Computed values

Within r2SCAN+rVV10 + transition-state theory with a kT/h prefactor, a regular Si-Si bond near the interface of SiO2 on relaxed Si0.25Ge0.75(001) (0.7 Å into the Si0.25Ge0.75 from interface 2, total charge 0, reaction: Si-Si + HF → Si-F + H-Si) (remark: one path at one site in one model; an end point may not be fully relaxed; not checked against measurements) is found to have a log10 of the zero-point-corrected forward rate per second (at 125 °C) of -5.7, a log10 of the zero-point-corrected forward rate per second (at 400 °C) of 2.1, a log10 of the zero-point-corrected reverse rate per second (at 125 °C) of -8.1 and a log10 of the zero-point-corrected reverse rate per second (at 400 °C) of 0.7.
Within r2SCAN+rVV10 + transition-state theory with a kT/h prefactor, a V_O centre in the near-interface region of the SiO2/4H-SiC(11-20) system (3.2 Å into the amorphous SiO2 from interface 1, total charge 0, reaction: Si-Si + H2 → Si-H + H-Si) (remark: one path at one site in one model; may include a change elsewhere in the stack; not checked against measurements) is found to have a log10 of the zero-point-corrected forward rate per second (at 125 °C) of -21.0, a log10 of the zero-point-corrected forward rate per second (at 400 °C) of -6.9, a log10 of the zero-point-corrected reverse rate per second (at 125 °C) of -19.8 and a log10 of the zero-point-corrected reverse rate per second (at 400 °C) of -6.2.
a regular Si-O bond near the interface of HfSiO4 on Si(001) (0.1 Å into the Si from interface 1, the upper (001) face of Si against HfSiO4, total charge 0, reaction: Si-O + H2 → Si-H + H-O) was studied in HISS + transition-state theory with a kT/h prefactor (remark: one path at one site in one model; not checked against measurements), where its log10 of the zero-point-corrected forward rate per second (at 125 °C) equals -15.0, its log10 of the zero-point-corrected forward rate per second (at 400 °C) equals -3.3, its log10 of the zero-point-corrected reverse rate per second (at 125 °C) equals -0.4 and its log10 of the zero-point-corrected reverse rate per second (at 400 °C) equals 5.2.